Computed values

InGaZnO4 (R3m) containing 1.4×10²¹ cm⁻³ of Sn_Ga defects (11.1% of Ga sites), crystal with separate Ga and Zn layers, neutral dopants in a periodic supercell, undoped r2SCAN lattice parameters, without SOC by LAK on r2SCAN geometries (remark: not checked against measurements) => Fermi level position above the CBM (pristine host, same electron density, compensating jellium) 1.312 eV
bulk SnO2 (P42/mnm) in which H substitutes for 3.12 mol% of the O (dopant density 1.7×10²¹ cm⁻³), neutral dopants in a periodic supercell, undoped r2SCAN lattice parameters, without SOC by HSE06 on r2SCAN geometries (remark: not checked against measurements; the Fermi level is uncertain) => ε_F − ε_c 1.136 eV
In2O3 in the Ia-3 structure with 2.08% substitution of O by F (9.5×10²⁰ cm⁻³), neutral dopants in a periodic supercell, undoped r2SCAN lattice parameters, without SOC by DFT-r2SCAN (remark: not checked against measurements) => Fermi level position above the conduction band edge of the undoped host in the rigid-band approximation (RBA) at the same electron count 1.207 eV, electronic density of states at E_F from the undoped band structure, rigidly filled with the same number of conduction electrons 1.6e+21 per eV per cm³
Si3Ge (P-4m2) with P on 2.08% of the Ge sites (2.5×10²⁰ cm⁻³), ordered alloy, periodic array of neutral dopants, at the undoped r2SCAN lattice, no spin-orbit coupling by TASK on r2SCAN geometries (remark: not checked against measurements; the sampled k-points may miss some valleys) => Fermi level position above the CBM (pristine host, same electron density, compensating jellium) 0.299 eV